Calculated properties

Formula; System; Functional; Remark; Solute segregation energy to the energetically preferred site from a substitutional site in bulk NiSi (negative if bound) [eV]
NiSi (MnP-type), (111) twin boundary, Cu on Si site; solute concentration at the boundary of 1 atom/1.14 nm²; DFT (PBEsol); not checked against measurements; -0.02